Crystal  Space group  System  Theory  Result
wurtzite indium nitride  P6_3mc  platinum replacing indium (Pt(In))  DD-RSH-CAM  distance from the Pt atom to its nearest neighbour, N (charge +3) 1.94 Å; displacement of the Pt atom from the lattice site (charge +3) 0.03 Å; distance from the Pt atom to its nearest neighbour, N (charge +2) 1.98 Å; displacement of the Pt atom from the lattice site (charge +2) 0.04 Å; distance from the Pt atom to its nearest neighbour, N (charge +1) 2.04 Å; displacement of the Pt atom from the lattice site (charge +1) 0.05 Å
Al7BN8  Cm  platinum replacing aluminum (Pt(Al)), alloy with ordered site occupancy, 4b crystallographic site with 4 adjacent nitrogen atoms, 1.90 Å away on average  hybrid DFT (HSE06)  distance from the Pt atom to its nearest neighbour, N (charge +3) 2.04 Å; displacement of the Pt atom from the lattice site (charge +3) 0.36 Å; distance from the Pt atom to its nearest neighbour, N (charge +1) 2.06 Å; displacement of the Pt atom from the lattice site (charge +1) 0.48 Å; distance from the Pt atom to its nearest neighbour, N (charge 0) 2.07 Å; displacement of the Pt atom from the lattice site (charge 0) 0.53 Å